According to r2SCAN, Ca2Ce4HfN8 (I4/mmm, No. 139) has a theoretical energy gap of 0.88 eV.